Simulation summary

- orthorhombic Ca2RhO4 in Pbam: DFT (r2SCAN) volume per atom 12.3 Å³/atom
- triclinic BaAu(HF2)F4 in P-1: r2SCAN shifted to the HSE06 gap long-wavelength refractive index 1.58, electronic part of the relative permittivity (ε_el) 2.49, real part of the complex refractive index at 589 nm 1.59, long-wavelength refractive-index anisotropy 0.181, 589 nm birefringence 0.195, reciprocal dispersive power 52
- monoclinic AgCuO2 in C2/m: DFT (r2SCAN) reflectivity (450 nm) 33 %, reflectivity (550 nm) 29 %, reflectivity (633 nm) 36 %, reflectivity (650 nm) 38 %
- Nb2Au3 in I4/mmm: DFT (r2SCAN) DOS at E_F with SOC 0.63 per eV per atom
- rhombohedral K3Ce3TiS8 in R-3m: r2SCAN+rVV10 minimum Ti–S interatomic distance 2.51 Å, minimum Ce–S interatomic distance 2.82 Å, minimum K–S interatomic distance 3.15 Å
- orthorhombic TaVMn2 in Pmma: DFT (r2SCAN) reflectivity (450 nm) 55 %, reflectivity (550 nm) 54 %, reflectivity (633 nm) 54 %, reflectivity (650 nm) 55 %
- monoclinic C9H9F3N2O3S in P2_1: r2SCAN+rVV10 minimum H–O interatomic distance 0.98 Å, minimum H–N interatomic distance 1.04 Å, minimum C–H interatomic distance 1.08 Å, minimum C–O interatomic distance 1.22 Å, minimum C–F interatomic distance 1.33 Å, minimum C–N interatomic distance 1.37 Å
- tetragonal BaCuBiAs in P4/nmm: r2SCAN+rVV10 average atomic basin volume of barium from Bader analysis 27.9 Å³, average atomic basin volume of copper from Bader analysis 14.2 Å³, average atomic basin volume of bismuth from Bader analysis 38.1 Å³, average atomic basin volume of arsenic from Bader analysis 28.6 Å³